Computed values

1. HfZrO4 (space group Pc), La on Hf's site next to N on O's site, polar orthorhombic phase, Hf and Zr in alternate (001) planes, charge +1, spin 1/2, on the O site with 2 Hf and 2 Zr at a mean 2.19 Å, about C1 symmetry, nucleus: O with 1 N at 1.36 Å, 1 Hf at 2.27 Å and 2 Zr at 2.35 to 2.38 Å, 1.36 Å from the atom with the most spin: r2SCAN on HSE06 geometries (remark: this charge is never the stable one; in a test radical the isotropic part was over 25% off the all-electron value) isotropic ¹⁷O hyperfine coupling a -35.0 MHz, axial ¹⁷O hyperfine coupling b (A∥ = a + 2b) -37.6 MHz
2. monoclinic HfO2 (space group P21/c), Lu on Hf's site next to Zr on Hf's site, charge 0, spin 1/2, about C1 symmetry, nucleus: O with 3 Hf at 2.04 to 2.20 Å, 2.69 Å from the atom with the most spin: DD-PBE0 on HSE06 geometries isotropic ¹⁷O hyperfine coupling a -11.2 MHz, axial ¹⁷O hyperfine coupling b (A∥ = a + 2b) -11.5 MHz, quadrupole coupling eQVzz/h of ¹⁷O -1.73 MHz, net spin on the atom (in its Voronoi cell) 0.066 electrons